Computed values

orthorhombic CaMgRh$_{2}$C$_{2}$ (calcium magnesium rhodium carbide) (Fmmm) / AM05 / electronic density of states near the Fermi level (within about 0.4 eV): 0.394 states/eV per atom
VMo3Cu4Al4 (I4mm) / MN15-L / electronic density of states near the Fermi level (within about 0.4 eV): 0.442 states/eV per atom
tetragonal intermetallic TaVCu$_{6}$Zn$_{4}$ (I4/mmm) / r2SCAN+SOC / electronic density of states near the Fermi level (within about 0.4 eV): 0.472 states/eV per atom
orthorhombic intermetallic MnRhPtAu (Pmmm) / OFR2 / electronic density of states near the Fermi level (within about 0.4 eV): 0.952 states/eV per atom / largest atomic spin magnetic moment: 3.886 μ_B
tetragonal intermetallic PtAu$_{4}$ (I4/m) / HISS (remark: doubtful) / electronic density of states near the Fermi level (within about 0.4 eV): 0.273 states/eV per atom
rhombohedral Pb$_{3}$GeSi$_{10}$ (R3m) / HSE06 / electronic density of states near the Fermi level (within about 0.4 eV): 0.074 states/eV per atom
Cu3Au-type MnPt$_{3}$ / optB86b-vdW / electronic density of states near the Fermi level (within about 0.4 eV): 0.812 states/eV per atom / near-E$_{F}$ spin polarization: 34.83 % / largest atomic spin magnetic moment: 3.667 μ_B [measured: ordered moment 3.64 μB (Cu3Au type, for Mn, ordered state)]
monoclinic K$_{2}$N$_{2}$F (C2/m) / HSE06 / electronic density of states near the Fermi level (within about 0.4 eV): 0.325 states/eV per atom
rhombohedral CrCu$_{3}$TeSe$_{3}$ (R3m) / HISS / electronic density of states near the Fermi level (within about 0.4 eV): 0.318 states/eV per atom / near-E$_{F}$ spin polarization: 63.96 % / largest atomic spin magnetic moment: 2.911 μ_B / formation energy referenced to the P$\bar{4}$3m phases of CrCu$_{3}$Se$_{4}$ and CrCu$_{3}$Te$_{4}$: 0.934 meV/atom
Y4CuAg3Sn2 (Cm) / LDA / electronic density of states near the Fermi level (within about 0.4 eV): 0.672 states/eV per atom
hexagonal TaMoC$_{2}$ (tantalum molybdenum carbide) (P$\bar{6}$), in the TaNbC$_{2}$ lattice / r2SCAN / electronic density of states near the Fermi level (within about 0.4 eV): 0.373 states/eV per atom
hexagonal intermetallic BaIn$_{2}$ (P6$_{3}$/mmc) / PBEsol (remark: doubtful) / electronic density of states near the Fermi level (within about 0.4 eV): 0.168 states/eV per atom
Pt2ZnB (Imma) / HSE12s / electronic density of states near the Fermi level (within about 0.4 eV): 0.197 states/eV per atom
monoclinic Al$_{2}$Ga$_{2}$N$_{3}$As (Cm) / AM05 / electronic density of states near the Fermi level (within about 0.4 eV): 0.047 states/eV per atom
cubic intermetallic RuIr$_{3}$Ga$_{4}$ (Im$\bar{3}$m) / r2SCAN+rVV10 / electronic density of states near the Fermi level (within about 0.4 eV): 0.178 states/eV per atom
diyttrium carbide electride (R$\bar{3}$m) / MS-B86bl / electronic density of states near the Fermi level (within about 0.4 eV): 0.714 states/eV per atom